Calculated properties

H loss from SiH3CH3* to give SiH2CH3* and H* on the Si-terminated (10-12) facet of NbSi2 already carrying 5.2 I adatoms per nm², surface cell area 1.53 nm² by r2SCAN+rVV10//rev-vdW-DF2 (remark: the same calculation in rev-vdW-DF2 missed its lab check on clean surfaces' barriers; the layer rearranges into a higher form than its reference, and a lower one may exist; the surface itself rearranges) → reverse Ea relative to isolated adsorbed products 0.57 eV
the reaction SiHI2* → SiI2* + H* on Ru/Si-terminated CsCl-type RuSi(110) precovered with 14.4 F per nm², 0.97 nm² cell by rev-vdW-DF2 (remark: this method missed its lab check on clean surfaces' barriers; the surface itself rearranges; the layer rearranges into a lower form than its reference; an adsorbed state may be short-lived; the layer has a lower arrangement that the search missed; the search may have missed a lower arrangement of the layer; may include a further rebuilding of the surface; the layer is metastable; only an estimate, as no saddle converged) → reverse Ea relative to isolated adsorbed products 1.13 eV